First-principles data

Crystal  Space group  Functional  450 nm reflectance [%]  550 nm reflectance [%]  633 nm reflectance [%]  650 nm reflectance [%]
CaLaPd5Sb2  #123  r2SCAN  47  53  53  55
LaSc3Au2  Pmc21  r2SCAN  47  51  54  56
Y2MgRh4Si3  #115  r2SCAN  55  50  53  54
Ag3Zn6Ga2  #12  r2SCAN  82  81  81  81
Pd5PtSb2  #55  r2SCAN  60  66  62  61
LaHf2N3  #164  r2SCAN  8  56  72  74
Sc6AlSn2  #189  r2SCAN  45  47  55  57
Y2Al  #194  r2SCAN  43  45  50  51
La2PtSe  P63/mmc  r2SCAN+rVV10  26  22  28  29
TbPtIn  #189  r2SCAN  50  50  49  49
Co6RhPt  #187  r2SCAN  70  70  70  69
Ca6Pd2Si  #189  r2SCAN  42  44  54  52
Y2NiAl7  #109  r2SCAN  56  58  61  61
NaCu4As2  #166  r2SCAN  42  43  37  38
ZrMnAs2  #129  r2SCAN  48  50  57  57
Ba3Mg8Zn3  #71  r2SCAN  62  64  68  68